Calculated properties

DFT (PBEsol) gives orthorhombic WTiO4 [Cmmm, orthorhombic] an E_f of -2.51 eV/atom.